According to r2SCAN meta-GGA, In3Au2Y3 (P-62m) has a principal EFG component Vzz at the Y site of -5.08 ×10²¹ V/m², an yttrium electric field gradient (EFG) asymmetry parameter of 0.96, a principal EFG component Vzz at the In site of -9.00 ×10²¹ V/m², an indium electric field gradient (EFG) asymmetry parameter of 0.06, an absolute value of eQV_zz/h at the indium nucleus of 168 MHz and a highest NQR transition frequency for In of 28.0 MHz. According to r²SCAN+U, NbW3(PO4)6 (P1) has an average Nb Bader charge of 3.02 e, an average W Bader charge of 2.80 e, an average P Bader charge of 3.92 e and an average O Bader charge of -1.45 e.